Simulation summary

With DFT-HSE06, we obtain for the calcium lanthanum indium nitride Ca₂La₂In₂N in I4₁/amd a mean atomic volume of 26.4 Å³/atom.
With r²SCAN+U, we obtain for Fe₃Na₅As₂O₁₀ in P1 a mean atomic volume of 11.0 Å³/atom.
With r²SCAN, intrinsic part, bands filled at 300 K, we obtain for the thorium iridium telluride Th₃IrTe₂ in C2/m a σSH (r2SCAN, spin ∥ spin current) of 202 ħ/e S/cm and a spin Hall conductivity σSH from the r2SCAN meta-GGA of -299 ħ/e S/cm.
Experimentally, Li2PbSiS4 (I-42m) has a band gap of 2.51 eV (tetragonal). Calculations on Li2PbSiS4 in I-42m with an optimally tuned hybrid with spin-orbit coupling yield a calculated bandgap of 2.50 eV.
Calculations on AlZnPSe in R3m with r²SCAN+rVV10 yield a highest principal lattice thermal conductivity (LTC) at 300 K from an r2SCAN phonon BTE calculation of 27.22 W m⁻¹ K⁻¹.
With DFT-r2SCAN, we obtain for the (130) facet of titanium gallium carbide Ti₄GaC₂ in Cmcm a surface energy γ of 1.97 J m⁻².
Calculations on K2GeAs2 in Ibam with TASK yield a calculated difference between the minimum direct gap and the fundamental gap with the TASK functional of 0.02 eV.
Calculations on the zinc hafnium oxide Zn₂HfO₄ in P4₁22 (temperature: 300) with DFT-r2SCAN yield a highest principal lattice thermal conductivity (LTC) at 300 K from an r2SCAN phonon BTE calculation of 4.34 W m⁻¹ K⁻¹, a directionally averaged lattice thermal conductivity κl at 300 K for a monoisotopic composition (Peierls–Boltzmann equation, r2SCAN) of 4.09 W m⁻¹ K⁻¹, a relative weight of four-phonon processes in the scattering of heat-conducting phonons at 300 K (r2SCAN Boltzmann transport) of 15.2 %, a cutoff MFP giving half of the total lattice thermal conductivity at 300 K by the BTE with the r2SCAN meta-GGA of 82.4 nm, a κph,a (300 K, r2SCAN BTE) of 3.93 W m⁻¹ K⁻¹ and a BTE-calculated b-direction phonon thermal conductivity κph at 300 K in r2SCAN of 3.93 W m⁻¹ K⁻¹.
With DFT-r2SCAN, we obtain for ScRh3 in Pm-3m a mass per unit volume of 9.93 g/cm³, an energy above the convex hull of competing phases of -45 meV per atom, an atomization energy per atom of 5.73 eV per atom and an electronic density of states at the Fermi level N(EF) of 0.87 per eV per atom.
Calculations on double perovskite OsLa₂LiO₆ with DFT-r2SCAN yield an enthalpy of formation of -2.72 eV per atom.
With DFT-r2SCAN, we obtain for the (012) facet of Y₂PdGa intermetallic in P2₁/m (remark: perhaps lowered by a distortion) a surface energy γ of 1.03 J m⁻².
With DFT-r2SCAN, we obtain for Sm₄Ni₃Rh intermetallic in Pmm2 a mass per unit volume of 8.64 g/cm³, an energy above the convex hull of competing phases of 5 meV per atom and an electronic density of states at the Fermi level N(EF) of 0.70 per eV per atom.
Calculations on the silver scandium selenide AgScSe₂ in P3̄m1 with AMSET without the carriers' screening of phonons (r²SCAN's bands fitted to HSE06's, with spin-orbit coupling) yield an n-type carrier mobility at 300 K computed with AMSET of 31 cm2/V·s, a peak n-type thermoelectric power factor S²σ at 300 K from AMSET of 11.2 μW/(cm K²), an AMSET thermopower at n = 10¹⁹ cm⁻³ and T = 300 K of -338 uV/K, a ZT at optimal n-type doping (T = 300 K, assumed κL) of 0.25, a μe (AMSET, 300 K, second-best axis) of 38 cm2/V·s and an electron POP scattering rate at 300 K (undoped crystal) of 87.2 per ps.
With DFT-r2SCAN, we obtain for the yttrium tantalum oxide Y₁₁Ta₅O₂₈ in C2/m a mass per unit volume of 6.81 g/cm³, an energy above the convex hull of competing phases of 28 meV per atom and an atomization energy per atom of 7.37 eV per atom.
Calculations on ScAuAl₂ intermetallic in Cmcm with r²SCAN, from the optical spectrum yield an ωp,intra of 3.62 eV.
Calculations on ordered BeTe₀.₇₅Se₀.₂₅ in P4̄m2 (temperature: 300, grain: 20) with Boltzmann equation in PBEsol yield a mean κL at 300 K (BTE, PBEsol) of 44.82 W m⁻¹ K⁻¹, a lattice thermal conductivity along the least conductive direction at 300 K (BTE, PBEsol) of 35.45 W m⁻¹ K⁻¹, a ratio of κph in the most conductive direction to that in the least conductive (300 K, Boltzmann equation, PBEsol) of 1.40, a phonon ⟨Γ/ω⟩ at 300 K (PBEsol, BTE) of 0.25 %, a κC/(κP + κC) at T = 300 K (PBEsol phonon BTE) of 0.19 % and an orientation-averaged lattice thermal conductivity κ_lat including grain-boundary scattering (d = 20 nm, T = 300 K, PBEsol-BTE) of 6.38 W m⁻¹ K⁻¹.
With DFT-r2SCAN, we obtain for TlSbO₄ in P2₁/c an enthalpy of formation of -1.24 eV per atom.
Calculations on Cu2CdO4 in I41/a with derived from AMSET without the carriers' screening of phonons (r²SCAN's bands fitted to HSE06's, with spin-orbit coupling), and from the phonons' Boltzmann equation (r²SCAN+U) yield a peak n-type ZT at 900 K with the lattice thermal conductivity scaled from 300 K of 0.351.
With DFT-HSE06, we obtain for BeB₂C₂ in Pmmn a net magnetic moment μ of 0.00 μ_B/atom.
With DFT-r2SCAN, we obtain for Hf₂Mn₃Ni intermetallic in P6₃/mmc an enthalpy of formation of -0.25 eV per atom.
Calculations on the strontium oxide SrO₃ in Aea2 with the Bethe-Salpeter equation for an X-ray absorption spectrum (on r²SCAN's bands) (remark: at one of O's 2 sites) yield a BSE-calculated cross-section σ at the first peak of the oxygen K-edge NEXAFS spectrum of 5.50 Mb.
With rev-vdW-DF2, we obtain for NdPa2O6 in P-3m1 (remark: 4f moments left out; the magnetic order is undecided) a net magnetic moment μ of 0.00 μ_B/atom.
With phonons alone in PBEsol, with the spins held in order, at 300 K, we obtain for FeCo₃Al₂ intermetallic in P3̄m1 a phonon-limited electrical resistivity at 300 K of 14.34 micro-ohm cm and a phonon-limited electron MFP at 300 K of 13.9 nm.
Calculations on Sr4PtO6 in R-3c with DFT-r2SCAN yield a highest principal lattice thermal conductivity (LTC) at 300 K from an r2SCAN phonon BTE calculation of 4.20 W m⁻¹ K⁻¹.